We ran r2SCAN meta-GGA on hydrogen interstitial in a-In2O3 (-1 charge state, H–In bond lengths 1.79 Å and 1.86 Å, shortest H···O distance 2.31 Å) (remark: a learned potential made the glass; this method's wavenumbers just missed their lab check) and found that its highest harmonic wavenumber of H is 1839 cm⁻¹ and its Bader charge of H is -0.44 e.

When S on Si's site in diamond cubic Si (Fd-3m) (with the pure elements as reservoirs) is calculated with HSE06 hybrid DFT (remark: not checked against measurements), the midgap formation energy is 1.35 eV, the q minimizing the formation energy E_f(q) at EF = Eg/2 above the VBM is 1 e, the defect formation energy ΔHD,q (q = +2, EF = EV) is 0.32 eV, the defect formation energy ΔHD,q (q = +1, EF = EV) is 0.78 eV and the defect formation energy ΔHD,q (q = 0, EF = EV) is 1.61 eV.

When aqueous [Ca(H2PO4)(H2O)7]⁺ (dodecahedral, singlet, ligand bound by 1 phosphoryl O, protonated at phosphoryl O ×2; ligand, in any protonation state: phosphate) is calculated with ωB97M-V/SMD//B3LYP-D4 with no outer waters, the highest occupied orbital eigenvalue εH is -10.720 eV, the lowest virtual orbital energy εL (possibly a diffuse state) is 0.389 eV, the solvation energy ΔE_solv in implicit solvent is -372.1 kJ/mol and the molecular dipole moment referenced to the center of mass is 18.17 D.

When the loss of O⁻ from O2CH on gas-phase electron attachment to leave neutral HCO (parent molecule: the neutral radical of the formato ligand) is calculated with ωB97M-V//ωB97X-D3(BJ) (remark: not checked against measurements), the thermochemical onset at 0 K is 2.80 eV.

We ran a collision-limit estimate on CCSD(T)//PBE0-D3(BJ) on the gas-phase reaction GeMe3(OEt) → GeMe3 + OEt (remark: not checked against measurements) and found that its log10 k∞ (s⁻¹), upper bound, 200 °C is -24.7, its log10 k∞ (s⁻¹), upper bound, 300 °C is -16.9 and its log10 k∞ (s⁻¹), upper bound, 400 °C is -11.5.

We ran r2SCAN on r2SCAN+rVV10 geometries on one H2 molecule in glassy Al2O3 (remark: not checked against measurements; a learned potential made the glass) and found that its solution energy E_sol at the lowest-energy site (gas-phase reference, negative = bound, median over 5 simulation cells) is 0.20 eV.

When the gas-phase dissociation MoO2Cl(OtBu)⁻ → MoO2Cl⁻ + OtBu is calculated with ωB97M-V//ωB97X-D3(BJ) (remark: not checked against measurements; a ground state's spin is unsure), the 0 K dissociation energy is 3.72 eV.

We ran rev-vdW-DF2//r2SCAN+rVV10 on the reaction Zr* + 4 F* + Ga(NMe2)3(g) → Zr vacancy + ZrF3(NMe2)(g) + GaF(NMe2)2(g) at a top Zr atom (originally bonded to 6 F) on β-ZrF4(100) (1.54 nm² cell) (remark: r2SCAN+rVV10 missed its lab check on which materials etch) and found that its energy of the overall reaction per atom removed is 2.96 eV.

We ran r2SCAN+rVV10 on rescaled r2SCAN geometries on interstitial Cl in scandium trialuminide (Al3Sc) (No. 221) (minimum-energy position, for HCl decomposing to dissolved Cl and free H2) (remark: not checked against measurements) and found that its energy of solution ΔE_sol (ZPE not included) is 4.18 eV and its impurity solution energy after r2SCAN zero-point correction is 4.17 eV.

When heavily doped SiGe (F-43m) with 3.7% substitution of Si by Bi ([Bi] = 8.7×10²⁰ cm⁻³) (ordered alloy, periodically repeated neutral dopants, lattice constants fixed at the undoped r2SCAN values, no SOC) is calculated with TASK on r2SCAN geometries (remark: not checked against measurements), the E(lowest split CBM level, doped) − E_CBM(undoped) is -0.103 eV, the spectral weight of the lowest level formed by splitting of the conduction band edge Ec is 87 %, the energy shift on doping of the second-lowest component of the split conduction band minimum is 0.276 eV and the spectral weight of the second-lowest level formed by splitting of the conduction band edge Ec is 11 %.

When a Zn atom (bonded to 4 O; 3.23 Å from the defect) at an O vacancy holding one H (charge +1; as H on metal; the missing O was bonded to 3 Ga; nearest metals Ga at 1.8 Å, Ga at 2.0 Å, Ga at 2.0 Å, Zn at 3.2 Å and Ga at 3.4 Å) in amorphous gallium-zinc oxide (5:1 Ga:Zn) is calculated with HSE06 on r2SCAN geometries (remark: such values missed their lab check; a learned potential made the glass; includes a lasting rearrangement of the glass), the QCC C_Q for Zn-67 is 18.6 MHz.

We ran ωB97M(2) with measured sublimation enthalpies and rev-vdW-DF2's formation energy of the solid on the reaction Ti(CH3)Cl3(g) + 5 Al(CH3)2Cl(g) + 7/2 H2(g) → TiAl(s) + 4 Al(CH3)Cl2(g) + 7 CH4(g) (remark: the same calculation in ωB97M-V missed its lab check) and found that its reaction enthalpy at 298 K is -4.84 eV.